{"formula": "4H-SiC", "case": "Hg on the Si site, 4H polytype, charge -1, spin 1/2, on the hexagonal site of Si, about C1 symmetry, nucleus: Hg with 4 C at 2.15 to 2.22 Å, part of the defect, 2.22 Å from the atom with the most spin", "xc": "HSE06", "remark": "the isotropic part lacks core polarization", "smallest-magnitude principal value of the ¹⁹⁹Hg hyperfine tensor [MHz]": -525, "¹⁹⁹Hg principal hyperfine constant A_2 (middle in magnitude) [MHz]": -1041, "Hg-199 hyperfine principal value with the largest modulus [MHz]": -1088}